Computed values

formula, symmetry, method, remark, energy of mixing from GaP and GaSb in the P63mc structure [meV/atom]
Ga8Sb7P, P3m1, DFT (LDA), doubtful: it includes the strain energy of another functional's geometry, 18.82